Simulation summary

the reaction 3 Ir(Me-amd)(CO)2(g) + 5/2 Si2H6(g) → Ir3Si5(s) + 3 CH3CHNCH3(g) + 3 HCN(g) + 6 CO(g) + 9 H2(g) (Me-amd: N,N'-dimethylacetamidinate) was studied in r2SCAN+rVV10//rev-vdW-DF2 (remark: this method missed its lab check, putting depositions too far uphill), where its electronic reaction energy equals 3.42 eV, its reaction free energy with each gas at 1 bar (200 °C) equals -7.13 eV, its reaction free energy with each gas at 1 bar (300 °C) equals -9.04 eV and its reaction free energy with each gas at 1 bar (400 °C) equals -10.95 eV.
Within RPBE//rev-vdW-DF2, the formation of solid ruthenium from RuO4(g) and 4 SiH4(g) with release of 4 SiH3OH(g) (remark: this method missed its lab check, putting depositions too far uphill) is found to have an electronic reaction energy of -7.99 eV, a reaction free energy with each gas at 1 bar (200 °C) of -7.33 eV, a reaction free energy with each gas at 1 bar (300 °C) of -7.29 eV and a reaction free energy with each gas at 1 bar (400 °C) of -7.26 eV.
the reaction Ti(N(CH3)2)3Cp(g) + Si2H6(g) → TiSi2(s) + 3 CH3NCH2(g) + 5/2 C2H4(g) + 2 H2(g) was studied in r2SCAN+rVV10//rev-vdW-DF2 (remark: this method missed its lab check, putting depositions too far uphill), where its electronic reaction energy equals 4.19 eV, its reaction free energy with each gas at 1 bar (200 °C) equals 0.08 eV, its reaction free energy with each gas at 1 bar (300 °C) equals -0.71 eV and its reaction free energy with each gas at 1 bar (400 °C) equals -1.50 eV.
Within optB88-vdW//rev-vdW-DF2, the reaction 13 Al(CH3CH(CH2)CH3)3(g) + 9/2 [Cu(Me-amd)]2(g) → Cu9Al4(s) + 9 Al(CH3CH(CH2)CH3)2(Me-amd)(g) + 21 CH3C(CH2)CH3(g) + 21/2 H2(g) (Me-amd: N,N'-dimethylacetamidinate) (remark: this method missed its lab check, putting depositions too far uphill) is found to have an electronic reaction energy of -5.71 eV, a reaction free energy with each gas at 1 bar (200 °C) of -25.00 eV, a reaction free energy with each gas at 1 bar (300 °C) of -28.41 eV and a reaction free energy with each gas at 1 bar (400 °C) of -31.85 eV.
the reaction Ni(iPr-dad)2(g) + 3 SiH2I2(g) → NiSi2(s) + 2 CH3CN(g) + SiI2(g) + 5 C2H2(g) + 2 HCN(g) + 8 H2(g) + 4 HI(g) (iPr-dad: 1,4-diisopropyl-1,4-diazabutadiene) was studied in optB88-vdW//rev-vdW-DF2 (remark: this method missed its lab check, putting depositions too far uphill), where its electronic reaction energy equals 22.39 eV, its reaction free energy with each gas at 1 bar (200 °C) equals 7.28 eV, its reaction free energy with each gas at 1 bar (300 °C) equals 4.66 eV and its reaction free energy with each gas at 1 bar (400 °C) equals 2.02 eV.
Within r2SCAN+rVV10//rev-vdW-DF2, the reaction 14/3 RhAl(s) + [RhCl(PF3)2]2(g) → 2/3 AlCl3(s) + 4 AlF3(s) + 28/9 Rh2P(s) + 4/9 RhP2(s) (remark: this method missed its lab check, putting depositions too far uphill) is found to have an electronic reaction energy of -21.54 eV, a reaction free energy with each gas at 1 bar (200 °C) of -19.72 eV, a reaction free energy with each gas at 1 bar (300 °C) of -19.34 eV and a reaction free energy with each gas at 1 bar (400 °C) of -18.96 eV.
the reaction MoH2(EtCp)2(g) + 4 CH3CH(CH3)OH(g) → Mo(s) + 4 CH3C(CH3)O(g) + 7 C2H4(g) was studied in rev-vdW-DF2 (remark: this method missed its lab check, putting depositions too far uphill), where its electronic reaction energy equals 5.45 eV, its reaction free energy with each gas at 1 bar (200 °C) equals -0.29 eV, its reaction free energy with each gas at 1 bar (300 °C) equals -1.36 eV and its reaction free energy with each gas at 1 bar (400 °C) equals -2.43 eV.
the reaction Co(CO)4(g) + 4 SiH3Cl(g) → CoSi2(s) + 2 SiCl2(g) + 4 CO(g) + 6 H2(g) was studied in r2SCAN+rVV10//rev-vdW-DF2 (remark: this method missed its lab check, putting depositions too far uphill), where its electronic reaction energy equals 4.16 eV, its reaction free energy with each gas at 1 bar (200 °C) equals -0.33 eV, its reaction free energy with each gas at 1 bar (300 °C) equals -1.17 eV and its reaction free energy with each gas at 1 bar (400 °C) equals -2.01 eV.
Within r2SCAN+rVV10//rev-vdW-DF2, the reaction MoOCl4(g) + 11/4 SiH3CH3(g) → MoSi2(s) + 3/4 SiCl4(g) + CO(g) + 17/4 H2(g) + 7/4 CH4(g) + HCl(g) (remark: this method missed its lab check, putting depositions too far uphill) is found to have an electronic reaction energy of -1.29 eV, a reaction free energy with each gas at 1 bar (200 °C) of -4.18 eV, a reaction free energy with each gas at 1 bar (300 °C) of -4.71 eV and a reaction free energy with each gas at 1 bar (400 °C) of -5.24 eV.
Within RPBE//rev-vdW-DF2, the reaction Ir(EtCp)(cod)(g) + 81/2 O3(g) → Ir(s) + 15 CO2(g) + 81/2 O2(g) + 21/2 H2O(g) (cod: 1,5-cyclooctadiene) (remark: this method missed its lab check, putting depositions too far uphill) is found to have an electronic reaction energy of -142.95 eV, a reaction free energy with each gas at 1 bar (200 °C) of -159.55 eV, a reaction free energy with each gas at 1 bar (300 °C) of -163.14 eV and a reaction free energy with each gas at 1 bar (400 °C) of -166.65 eV.
the reaction TaCp(CO)4(g) + 3 AlH3(N(CH3)3)(g) → Al3Ta(s) + CpH(g) + 3 N(CH3)3(g) + 4 CO(g) + 4 H2(g) was studied in RPBE//rev-vdW-DF2 (remark: this method missed its lab check, putting depositions too far uphill), where its electronic reaction energy equals 1.51 eV, its reaction free energy with each gas at 1 bar (200 °C) equals -3.78 eV, its reaction free energy with each gas at 1 bar (300 °C) equals -4.81 eV and its reaction free energy with each gas at 1 bar (400 °C) equals -5.83 eV.
Within rev-vdW-DF2, the reaction Rh(EtCp)(cod)(g) + 9/4 CH3CH2OH(g) → Rh(s) + 9/4 CH2CO(g) + 15/2 C2H4(g) (cod: 1,5-cyclooctadiene) (remark: this method missed its lab check, putting depositions too far uphill) is found to have an electronic reaction energy of 7.59 eV, a reaction free energy with each gas at 1 bar (200 °C) of 1.36 eV, a reaction free energy with each gas at 1 bar (300 °C) of 0.22 eV and a reaction free energy with each gas at 1 bar (400 °C) of -0.91 eV.
the reaction RhH(PF3)4(g) + AlI3(g) + H2(g) → RhAl(s) + 4 PF3(g) + 3 HI(g) was studied in RPBE//rev-vdW-DF2 (remark: this method missed its lab check, putting depositions too far uphill), where its electronic reaction energy equals 2.10 eV, its reaction free energy with each gas at 1 bar (200 °C) equals -1.09 eV, its reaction free energy with each gas at 1 bar (300 °C) equals -1.68 eV and its reaction free energy with each gas at 1 bar (400 °C) equals -2.26 eV.
the reaction 2 Ni(PF3)4(g) + SiH3N(CH3)2(g) → Ni2Si(s) + 8 PF3(g) + CH3NCH2(g) + 2 H2(g) was studied in RPBE//rev-vdW-DF2 (remark: this method missed its lab check, putting depositions too far uphill), where its electronic reaction energy equals 2.54 eV, its reaction free energy with each gas at 1 bar (200 °C) equals -3.86 eV, its reaction free energy with each gas at 1 bar (300 °C) equals -5.03 eV and its reaction free energy with each gas at 1 bar (400 °C) equals -6.19 eV.
Within optB88-vdW//rev-vdW-DF2, the reaction TiBr4(g) + 7/2 [AlH(CH3)2]2(g) → TiAl2(s) + 4 Al(CH3)2Br(g) + AlH2(CH3)(g) + 5 CH4(g) (remark: this method missed its lab check, putting depositions too far uphill) is found to have an electronic reaction energy of -0.77 eV, a reaction free energy with each gas at 1 bar (200 °C) of -4.11 eV, a reaction free energy with each gas at 1 bar (300 °C) of -4.83 eV and a reaction free energy with each gas at 1 bar (400 °C) of -5.53 eV.
Within r2SCAN+rVV10//rev-vdW-DF2, the reaction 3/2 NiAl(s) + Ni(CH2CHCH2)Cp(g) → 1/2 Ni5Al3(s) + 11/2 C(s) + 5/2 CH4(g) (remark: this method missed its lab check, putting depositions too far uphill) is found to have an electronic reaction energy of -4.73 eV, a reaction free energy with each gas at 1 bar (200 °C) of -5.43 eV, a reaction free energy with each gas at 1 bar (300 °C) of -5.56 eV and a reaction free energy with each gas at 1 bar (400 °C) of -5.68 eV.
the reaction Ir(s) + O2(g) → IrO2(s) was studied in rev-vdW-DF2 (remark: not checked against measurements), where its electronic reaction energy equals -2.81 eV, its reaction free energy with each gas at 1 bar (200 °C) equals -1.81 eV, its reaction free energy with each gas at 1 bar (300 °C) equals -1.61 eV and its reaction free energy with each gas at 1 bar (400 °C) equals -1.41 eV.
Within RPBE//rev-vdW-DF2, the reaction 2 Ni2Si(s) + Si2H6(g) → 4 NiSi(s) + 3 H2(g) (remark: not checked against measurements) is found to have an electronic reaction energy of -0.76 eV, a reaction free energy with each gas at 1 bar (200 °C) of -1.70 eV, a reaction free energy with each gas at 1 bar (300 °C) of -1.87 eV and a reaction free energy with each gas at 1 bar (400 °C) of -2.04 eV.
Within RPBE//rev-vdW-DF2, the reaction Pt(CH2CHCH2)2(g) + SiH4(g) → PtSi(s) + 2 CH3CHCH2(g) + H2(g) (remark: this method missed its lab check, putting depositions too far uphill) is found to have an electronic reaction energy of -3.00 eV, a reaction free energy with each gas at 1 bar (200 °C) of -3.66 eV, a reaction free energy with each gas at 1 bar (300 °C) of -3.82 eV and a reaction free energy with each gas at 1 bar (400 °C) of -3.97 eV.
the reaction Cu(acac)2(g) + 8 Al(CH3)2Cl(g) → CuAl2(s) + 2 Al(acac)(CH3)2(g) + 4 Al(CH3)Cl2(g) + 8 CH3(g) (acac: acetylacetonate) was studied in RPBE//rev-vdW-DF2 (remark: this method missed its lab check, putting depositions too far uphill), where its electronic reaction energy equals 8.99 eV, its reaction free energy with each gas at 1 bar (200 °C) equals 5.57 eV, its reaction free energy with each gas at 1 bar (300 °C) equals 4.99 eV and its reaction free energy with each gas at 1 bar (400 °C) equals 4.41 eV.